Simulation summary

crystal	system	theory	remark	EB(Zn 2p3/2) (adsorbate-free surface E_vac = 0, calibrated to one experimental line) [eV]
unfunctionalized (10-10) face of ZnO in the wurtzite structure	surface Zn atom (bonded to H and 2 O; 0.3 Å above the adsorbate-free surface's top heavy atom) beside reacted SiH4 (split into SiH3 (on O) and H (on Zn)), surface coverage 0.75 nm⁻²	r²SCAN ΔSCF on r²SCAN+rVV10 geometries	its lab check passed, but had no case like this; its calibration, in a metal, may not carry over; other products may be lower	1026.65